Simulation summary

Task: estimate the r²SCAN with HSE06 band edges result for an Os antisite on the Mg site (Os_Mg) in H13 Li1 Mg4 Os2 [P6₃/mmc] (on the 4e position, fractional coordinates 0, 0, 0.15) (remark: further charges may be stable).
Answer: unpaired electrons (charge +4) 0.00, unpaired electrons (charge +3) 1, unpaired electrons (charge +2) 0.00, unpaired electrons (charge +1) 1, unpaired electrons (charge 0) 0.00 and unpaired electrons (charge -2) 0.00

Task: estimate the r²SCAN+U result for Mn1 O6 Sr2 Te1(101) surface [I4/m] (top layer half a layer of Mn, then O).
Answer: empty surface states below conduction bottom 0.55 eV and tensile surface stress averaged over directions -0.5 N/m

Q: What does r²SCAN with HSE06 band edges give for interstitial O in (H3O)LiSO4 [Pna21]?
A: The transition level above valence band (-1/-2) is 4.55 eV and the transition level below conduction band (-1/-2) is 3.14 eV.

Task: estimate the r²SCAN result for the F-N pair (F_C–N_C) in 4H-SiC.
Answer: metastable transition level above valence band (+3/+2) 0.14 eV, metastable transition level above valence band (+2/+1) 2.02 eV and metastable transition level above valence band (+1/0) 1.56 eV

Task: estimate the r²SCAN with HSE06 band edges result for O vacancy in Hg2P2O7·2H2O [P-1] (site 2i at 0.12 0.17 0.56, in equilibrium with the phases into which the crystal would decompose) (remark: further charges may be stable).
Answer: formation energy with Fermi level at valence band top (charge +2) -2.43 eV and formation energy with Fermi level at valence band top (charge 0) 2.68 eV

Q: What does HSE give for a Si antisite on the Mg site (Si_Mg) in monoclinic Ba₂MgSi₂O₇?
A: The transition level above valence band (+2/0) is 4.80 eV and the transition level below conduction band (+2/0) is 1.46 eV.

Q: What does r²SCAN with HSE06 band edges give for interstitial O in YSc3O6 [Ia-3]?
A: The transition level above valence band (+2/+1) is 0.37 eV, the transition level below conduction band (+2/+1) is 5.04 eV, the transition level above valence band (+1/0) is 0.91 eV, the transition level below conduction band (+1/0) is 4.50 eV, the transition level above valence band (0/-2) is 1.82 eV and the transition level below conduction band (0/-2) is 3.59 eV.

Q: What does r²SCAN+rVV10 give for Cs4 O4 Pb1(100) surface [P2₁/c] (top layer Cs, then Cs and O)?
A: The outer atoms move out from slab middle (Cs) is 0.00 Å.

Task: estimate the r²SCAN result for B7 Cr1 Nb3(100) surface [Cmcm] (top layer B7 Cr1 Nb3, then B7 Cr1 Nb3).
Answer: outer atoms move out from slab middle (Cr) 0.15 Å

Task: estimate the r²SCAN result for Cu1 Nd1 O8 W2(001) surface [P1̄] (top layer half a layer of Cu, then O) (remark: 4f levels left out).
Answer: tensile surface stress averaged over directions -0.4 N/m

Task: estimate the r²SCAN result for La1 P2 Rh2(101) surface [P4/nmm] (top layer P, then Rh).
Answer: work function 4.31 eV

Q: What does r²SCAN give for Ca2 Cu2 In1 Pd5 [P4/mbm]?
A: The formation energy is -0.56 eV/atom.

Q: What does r²SCAN with HSE06 band edges give for substitutional Sn on the Bi site (Sn_Bi) in Bi1 O9 Sb3 [P2₁/m]?
A: The transition level above valence band (+1/0) is 2.20 eV, the transition level below conduction band (+1/0) is 1.48 eV, the transition level above valence band (0/-1) is 2.27 eV and the transition level below conduction band (0/-1) is 1.42 eV.

Task: estimate the r²SCAN result for Al1 Ni5 Zn2(101) surface [I4/mmm] (top layer half a layer of Ni, then Ni and Zn).
Answer: outer atoms move out from slab middle (Ni) -0.23 Å

Q: What does r²SCAN with HSE06 band edges give for F on O's site in Ba2CaPd3O6 [Fmmm] (site 32p at 0.19 0.12 0.4, in the growth that favours it most) (remark: further charges may be stable)?
A: The formation energy with Fermi level in mid gap is 2.01 eV.

Task: estimate the HSE result for substitutional Li on the Sr site (Li_Sr) in F1 O5 Se1 Sr1 V1 [Pbca].
Answer: transition level above valence band (+1/-1) 1.30 eV and transition level below conduction band (+1/-1) 3.19 eV

Q: What does DD-RSH-CAM give for a Hf self-interstitial (Hfᵢ) in Bi6 Hf1 O16 P2 [C2] (remark: further charges may be stable)?
A: The transition level above valence band (+5/+4) is 1.17 eV, the transition level below conduction band (+5/+4) is 3.80 eV, the transition level above valence band (+4/+2) is 2.59 eV, the transition level below conduction band (+4/+2) is 2.38 eV, the transition level above valence band (+2/+1) is 4.38 eV and the transition level below conduction band (+2/+1) is 0.60 eV.

Task: estimate the r²SCAN with HSE06 band edges result for Si on B's site in LiGeBO4 [I-4] (in the growth that favours it most).
Answer: formation energy with Fermi level at valence band top (charge +1) -2.91 eV, formation energy with Fermi level at valence band top (charge 0) 2.98 eV and formation energy with Fermi level at valence band top (charge -1) 7.34 eV

Task: estimate the r²SCAN with HSE06 band edges result for O vacancy in Rb2Na3ReO6 [C2/m] (site 4i at 0.3 0 0.67) (remark: further charges may be stable).
Answer: unpaired electrons (charge +2) 0.00 and unpaired electrons (charge +1) 1

Q: What does HSE give for monazite-type LaAsO₄(010) surface (top layer half a layer of O, then O, from the bulk band edges)?
A: The electron affinity is 2.04 eV.

Task: estimate the HSE result for O-vacancy-assisted migration of O-site S in zircon-type ZrSiO₄ [I4₁/amd] (2+ charge state).
Answer: migration barrier (in all three dimensions) 2.46 eV

Q: What does r²SCAN give for an isolated Fe impurity in Pt3 Si1 [Pnma] (remark: it replaces Si)?
A: The heat of solution at saturation is 0.70 eV, the change of volume is 0.4 Å³ per solute atom and the solute moment is 3.5 μB.

Q: What does r²SCAN give for a random solid solution of Fe₀.₅Rh₁.₅MnAl [Fm3̄m]?
A: The mean nearest neighbour distances (Fe–Mn) is 2.57 Å, the mean nearest neighbour distances (Fe–Al) is 2.60 Å, the mean nearest neighbour distances (Rh–Mn) is 2.60 Å and the mean nearest neighbour distances (Rh–Al) is 2.59 Å.

Q: What does HSE give for Ca3 Mn1 N3(010) surface [Cmcm] (top layer Ca, then 2 Ca, from the bulk band edges) (remark: The ionisation energy lies outside the usual range, so it may be wrong)?
A: The ionization potential is 2.51 eV.